First-principles data

Task: estimate the LAK on r²SCAN geometries result for an O atom (bonded to 4 In; 3.62 Å from the defect) at an O vacancy (charge 0; the missing O was bonded to 3 In and 1 Ga; nearest metals In at 1.9 Å, In at 2.0 Å, In at 2.5 Å, Ga at 2.5 Å and Ga at 2.9 Å) in amorphous InGaZnO4 (remark: such values missed their lab check; a learned potential made the glass).
Answer: quadrupole coupling C_Q of ¹⁷O -1.68 MHz